At the HSE06 on r2SCAN+rVV10 geometries level, a free-standing (-101) film of 8 cation layers cut from monoclinic (P21/c) Hf0.5Zr0.5O2 (Hf and Zr in alternate planes, at -1.5% biaxial strain, bare) (remark: not checked against measurements) shows a surface energy σ (mean of both faces, relative to the equally strained crystal) of 1.37 J/m^2, an excess energy over the strain-free bulk monoclinic polymorph (P21/c) of 375.9 meV per cation, a bulk energy change from the unstrained monoclinic (P21/c) phase to the parent crystal at the slab's strain of 11.9 meV per cation and an absolute value of the vacuum-level discontinuity across the film of 0.01 eV.